When stannite-type Cu₂MnSnS₄ (+1.5% (001) biaxial strain) is calculated with PET-OMat-S (machine-learned potential), the E(ε) − E(0) is 2.029 meV per atom and the mean in-plane stress σ∥ (positive = tensile) is 1.020 GPa.

We ran DFT-PBEsol on the lithium tantalum niobium oxide Li₂TaNbO₆ [R-3, #148] (+3% (0001) biaxial strain) and found that its E(ε) − E(0) is 13.15 meV per atom and its mean in-plane stress σ∥ (positive = tensile) is 6.719 GPa.

We ran MACE-MPA-0 (machine-learned potential) on the cadmium mercury zinc telluride Cd₂Hg₂ZnTe₅ [R3m, #160] (+1.5% biaxial strain parallel to (0001), zero out-of-plane strain) and found that its E(ε) − E(0) is 4.028 meV per atom and its mean in-plane stress σ∥ (positive = tensile) is 1.179 GPa.

When the chromium iron aluminum germanide CrFeAl₂Ge₂ [P-4m2, #115] (+3% biaxial strain parallel to (100), zero out-of-plane strain) is calculated with PET-OMat-S (machine-learned potential), the E(ε) − E(0) is 21.73 meV per atom and the mean in-plane stress σ∥ (positive = tensile) is 7.069 GPa.

When BiSb3SeTe5 [R3m] (+2% biaxial strain in the (0001) plane, other dimensions held) is calculated with MACE-MPA-0+D3(BJ) (machine-learned potential), the E(ε) − E(0) is 6.956 meV per atom and the mean in-plane stress σ∥ (positive = tensile) is 1.710 GPa.

We ran optB88-vdW on GeSiC₂ [R3m, #160] (-0.5% (11-20) biaxial strain) and found that its E(ε) − E(0) is 0.882 meV per atom and its mean in-plane stress σ∥ (positive = tensile) is -2.482 GPa.

We ran DFT (LDA) on Mg₄SSeTe₂ [P-42m, #111] (+1% biaxial strain parallel to (001), zero out-of-plane strain) and found that its E(ε) − E(0) is 1.571 meV per atom and its mean in-plane stress σ∥ (positive = tensile) is 0.966 GPa.

We ran MACE-MPA-0 (machine-learned potential) on SiGe₇ [P-43m, #215] (+1% (110) biaxial strain) and found that its E(ε) − E(0) is 2.208 meV per atom and its mean in-plane stress σ∥ (positive = tensile) is 1.515 GPa.

We ran DFT-PBE on zinc-blende GaN (-0.75% (001) biaxial strain) and found that its E(ε) − E(0) is 1.051 meV per atom and its mean in-plane stress σ∥ (positive = tensile) is -1.918 GPa.

When beta-Si₃N₄ [P6₃/m, #176] (under +3% shear between [11-20] and [1-100]) is calculated with PET-OMAD-S (machine-learned potential), the E(ε) − E(0) is 3.094 meV per atom and the shear stress is 3.147 GPa.

When Cu2ZnGeTe4 [I-42m] (-0.5% biaxial strain in the (001) plane) is calculated with DFT (r2SCAN), the E(ε) − E(0) is 0.329 meV per atom and the mean in-plane stress σ∥ (positive = tensile) is -0.378 GPa.

When Rb5Cl3Br2 [Immm] (+1% biaxial strain in the (001) plane) is calculated with optB88-vdW, the E(ε) − E(0) is 0.749 meV per atom and the mean in-plane stress σ∥ (positive = tensile) is 0.315 GPa.

When Au2In6Sn [P-3m1] (+1.2% biaxial strain in the (0001) plane) is calculated with SevenNet-0 (machine-learned potential), the E(ε) − E(0) is 0.654 meV per atom and the mean in-plane stress σ∥ (positive = tensile) is 0.330 GPa.

When the titanium nitride TiN (+3% strain applied along the [001] axis) is calculated with MEAM (force field), the E(ε) − E(0) is 14.78 meV per atom and the longitudinal stress in uniaxial tension (+) or compression (−) is 15.90 GPa.

We ran SevenNet-0+D3(BJ) (machine-learned potential) on TiSiO₄ [F-43m, #216] (+1.5% (001) biaxial strain) and found that its E(ε) − E(0) is 2.297 meV per atom and its mean in-plane stress σ∥ (positive = tensile) is 1.184 GPa.

We ran EAM (force field) on gamma′-Cu₃Al (-3% biaxial strain parallel to (001), zero out-of-plane strain) (remark: doubtful: it relaxed to a cell whose proportions differ from the given one's by over 8%) and found that its E(ε) − E(0) is 35.70 meV per atom and its mean in-plane stress σ∥ (positive = tensile) is -17.30 GPa.

We ran PET-OMat-S (machine-learned potential) on the lanthanum nickel mercury silicide LaNiHgSi [Cmmm, #65] (+2% biaxial strain parallel to (001), zero out-of-plane strain) and found that its E(ε) − E(0) is 9.781 meV per atom and its mean in-plane stress σ∥ (positive = tensile) is 3.549 GPa.

When BaSrHf2O6 [P4/mmm] (+2% uniaxial strain along [110]) is calculated with PET-OMat-S (machine-learned potential) (remark: doubtful: the cells may differ in a second way, such as a distortion that only some of them made, so their differences needn't come from the stated change), the E(ε) − E(0) is 3.955 meV per atom and the longitudinal stress in uniaxial tension (+) or compression (−) is 4.959 GPa.

We ran SevenNet-l3i5 (machine-learned potential) on the hafnium zirconium oxide Hf₃ZrO₈ [P1, #1] (under +1.5% shear between [010] and [001]) and found that its E(ε) − E(0) is 0.706 meV per atom and its shear stress is 1.277 GPa.

We ran rigid-ion Morse (force field) on Ca2SrTi3O9 [Amm2] (-4.5% uniaxial strain along [100], other dimensions held) (remark: doubtful) and found that its E(ε) − E(0) is 23.92 meV per atom and its longitudinal stress in uniaxial tension (+) or compression (−) is -15.85 GPa.

When the tin carbide Sn₇C [P-43m, #215] (-4.5% (001) biaxial strain) is calculated with GFN1-xTB (tight binding), the E(ε) − E(0) is -5.269 meV per atom and the mean in-plane stress σ∥ (positive = tensile) is 0.516 GPa.

We ran MACE-MPA-0 (machine-learned potential) on IrPt7Si8 [Pm] (-1.5% biaxial strain in the (100) plane) and found that its E(ε) − E(0) is 7.433 meV per atom and its mean in-plane stress σ∥ (positive = tensile) is -5.319 GPa.

We ran DFT-PBEsol on B₈N₇P [Pm, #6] (+0.8% strain applied along the [010] axis) and found that its E(ε) − E(0) is 0.877 meV per atom and its longitudinal stress in uniaxial tension (+) or compression (−) is 5.717 GPa.

When the zinc cadmium telluride ZnCdTe₂ [P-4m2, #115] (+3.6% biaxial strain parallel to (001), zero out-of-plane strain) is calculated with bond-order (force field), the E(ε) − E(0) is 23.45 meV per atom and the mean in-plane stress σ∥ (positive = tensile) is 3.154 GPa.

When the lanthanum bismuth oxide LaBiO₃ [R3c, #161] (+1% strain applied along the [0001] axis) is calculated with DFT-PBEsol, the E(ε) − E(0) is 0.133 meV per atom and the longitudinal stress in uniaxial tension (+) or compression (−) is 0.450 GPa.

We ran PET-MAD-S 1.6 (machine-learned potential) on the nickel antimonide NiSb₂ [Pnnm, #58] (-1.6% (010) biaxial strain) and found that its E(ε) − E(0) is 5.583 meV per atom and its mean in-plane stress σ∥ (positive = tensile) is -2.665 GPa.

We ran SevenNet-0+D3(BJ) (machine-learned potential) on the copper indium aluminum oxide Cu₂InAlO₄ [P2/m, #10] (-0.75% strain applied along the [010] axis) and found that its E(ε) − E(0) is 0.300 meV per atom and its longitudinal stress in uniaxial tension (+) or compression (−) is -1.094 GPa.

When NaLaTi2O6 [Amm2] (+2.4% biaxial strain in the (010) plane) is calculated with SevenNet-0+D3(BJ) (machine-learned potential), the E(ε) − E(0) is 12.04 meV per atom and the mean in-plane stress σ∥ (positive = tensile) is 6.451 GPa.

We ran PET-OMat-S (machine-learned potential) on the hafnium zirconium nitride HfZr₅N₆ [P-6m2, #187] (+1% (10-10) biaxial strain) and found that its E(ε) − E(0) is 3.506 meV per atom and its mean in-plane stress σ∥ (positive = tensile) is 4.708 GPa.

We ran PET-OMAD-S (machine-learned potential) on the scandium indium gallium nitride ScInGaN₃ [Cm, #8] (+1.6% (100) biaxial strain) and found that its E(ε) − E(0) is 5.189 meV per atom and its mean in-plane stress σ∥ (positive = tensile) is 3.753 GPa.

We ran DFT-PBEsol on CeB3C3 [R3m] (+3% biaxial strain in the (0001) plane, other dimensions held) and found that its E(ε) − E(0) is 17.37 meV per atom and its mean in-plane stress σ∥ (positive = tensile) is 8.970 GPa.

When GeSiO₄ [P2₁, #4] (+0.5% strain applied along the [100] axis) is calculated with MACE-MPA-0+D3(BJ) (machine-learned potential), the E(ε) − E(0) is 0.054 meV per atom and the longitudinal stress in uniaxial tension (+) or compression (−) is 0.217 GPa.